Simulation summary

According to HSE06@PBE, Bi$_2$LuO$_4$Cl (space group P4/mmm) has a calculated energy gap of 2.48 eV.
At the PET-OMat-S (machine-learned potential) level, Li6CoSb2 (space group P-62m) shows a bulk modulus B$_0$ of 32 GPa.